Calculated properties

- hexagonal NaNbS2 (sodium niobium sulfide) [P6_3/mmc, No. 194], -3.6% biaxial strain in the (10-10) plane: r²SCAN strain energy 28.46 meV/atom, half-trace of the in-plane stress tensor (compression negative) -7.237 GPa